First-principles data

SevenNet-l3i5 (machine-learned potential) gives tetragonal ordered InSb$_{0.5}$As$_{0.5}$ (#115) a shear modulus (Hill average) of 16.13 GPa, a Young's modulus (Hill average) of 42.82 GPa, an elastic constant C11 of 65.65 GPa, an elastic constant C12 of 25.15 GPa, an elastic constant C13 of 32.91 GPa and an elastic constant C33 of 58.48 GPa.

DFT (PBEsol) predicts that LiAgP2S6 (C2) (-1.5% biaxial strain in the (010) plane) has a volume of 19.9 Å³ per atom.

RPBE gives trigonal Hf$_2$ZrC$_2$N (#156) (-1.2% biaxial strain in the (0001) plane) a theoretical band gap of 0.00 eV.

HSE06@PBE predicts that Na2H2OTe (Pm) (-3% uniaxial strain along [010], other dimensions held) has a theoretical band gap of 2.18 eV.